We ran PET-OMAD-S (machine-learned potential) on RbLi2YCl6 (R-3) (+1.8% shear strain between [0001] and [1-100]) (remark: without LO-TO splitting) and found that its highest zone-center phonon frequency is 316 cm-1.

We ran GAM on TiNb3B4 (Pmm2) and found that its formation energy is -0.99 eV/atom.

We ran HSE06 hybrid DFT on Ca6S5Te (C2/m) and found that its theoretical smallest direct gap is 3.470 eV.

We ran DFT (PBEsol) on CaZn2In (P4/mmm) (in the unit cell of CaAu2In) and found that its theoretical band gap is 0.00 eV.

We ran r2SCAN meta-GGA on Zr3Au2Cd (P4/mmm) and found that its density is 10.75 g/cm³, its mean distance to the nearest neighbour is 2.998 Å, its lattice constant a is 3.066 Å, its lattice constant c is 12.82 Å and its mean distance from the Cd site to its 12 nearest neighbours is 3.124 Å.

When LaMn2O6 (P-31m) is calculated with DFT (PBEsol) (remark: without LO-TO splitting), the highest zone-center phonon frequency is 695 cm-1.

We ran DFT (PBEsol) on Y3CuPbS7 (P63) (remark: doubtful) and found that its mean electronic relative permittivity is 10.53 and its long-wavelength refractive index (mean over directions) is 3.245.

When Tl2AsBi (I-42d) is calculated with r2SCAN meta-GGA, the formation energy is 0.12 eV/atom.